First-principles data

r²SCAN+rVV10 gives monoclinic InLa6Te5 in C2/m, #12 an elastic tensor component C44 of 48.5 GPa, an elastic tensor component C55 of 48.5 GPa, an elastic tensor component C66 of 31.6 GPa, an elastic tensor component C15 of -23.6 GPa, an elastic tensor component C25 of 23.2 GPa and an elastic tensor component C35 of 0.2 GPa.
r²SCAN gives cementite (iron carbide) in Pnma, #62 (remark: elastically unstable) an elastic tensor component C11 of 328 GPa, an elastic tensor component C12 of 157 GPa, an elastic tensor component C13 of 115 GPa, an elastic tensor component C22 of 370 GPa, an elastic tensor component C23 of 165 GPa and an elastic tensor component C33 of 203 GPa.
r²SCAN predicts that monoclinic BiMg3Pt in P2_1/m, #11 has an elastic tensor component C44 of 25.4 GPa, an elastic tensor component C55 of 16.0 GPa, an elastic tensor component C66 of 10.0 GPa, an elastic tensor component C15 of -3.9 GPa, an elastic tensor component C25 of 0.2 GPa and an elastic tensor component C35 of 1.6 GPa.
r²SCAN+rVV10 gives rhombohedral As4La8P3S in R-3m, #166 an elastic tensor component C11 of 135 GPa, an elastic tensor component C12 of 40.2 GPa, an elastic tensor component C13 of 53.9 GPa, an elastic tensor component C33 of 121 GPa, an elastic tensor component C44 of 61.1 GPa and an elastic tensor component C14 of -19.2 GPa.